Compound, Symmetry, Case, Method, Remark, Result
(112̄0) Al₃B₂As₅ surface, "R3m, No. 160", 7.5 Å thick layer, LDA, doubtful: it includes the strain energy of another functional's geometry, surface energy 0.72 J/m2
CaGeO3 perovskite, Pnma, "Te substituting for Ca, 1 in 8", r²SCAN, -, calculated widest gap near the Fermi level 2.353 eV; calculated gap between filled and empty levels 0.000 eV
VW₄Ge₂Si₈, "Fmm2, No. 42", "neutral vanadium on the Ge site, 45 atoms per supercell, pure elements as reference", HSE06, doubtful: it includes the strain energy of another functional's geometry, formation energy 0.56 eV
(100) Sn₂MnTe₄ surface, "C2/m, No. 12", 13.5 Å thick layer, HSE06, -, work function 4.75 eV